formula; symmetry; theory; result
CuAgO; Cmme, no. 67; DFT-PBE; average distance between Ag and its 2 nearest neighbours 2.152 Å
LiNaAg2O2; C2/c, no. 15; DFT-PBE; "average distance between Ag and its 2 nearest neighbours 2.095 Å; average distance between Na and its 2 nearest neighbours 2.313 Å"
AgAsO3; C2/c, no. 15; DFT-PBE; average distance between Ag and its 2 nearest neighbours 2.238 Å